Simulation summary

formula & case & theory & remark & ground-state QTAIM charge of Mo [e] & Bader charge of Mo with the core hole (hole charge included) [e] \\
\hline
bare Mo(110) & surface Mo atom (bonded to 10 Mo, and to 2 Cl and Mo of the adsorbate; 0.1 Å above the adsorbate-free surface's top heavy atom) beside the adsorbed product of the step MoOCl4 → MoOCl3* + Cl*, coverage 0.89 per nm² & r²SCAN on r²SCAN+rVV10 geometries & the product may have lower forms & 0.17 & -0.26 \\